| Formula | Symmetry | Functional | Bulk modulus [GPa] |
|---|---|---|---|
| cubic ordered Cd0.75Zn0.25Te | P-43m, No. 215 | r²SCAN+rVV10 | 45 |
| hexagonal Zr2Co3Ga | P6_3/mmc, No. 194 | GGA-PBEsol | 184 |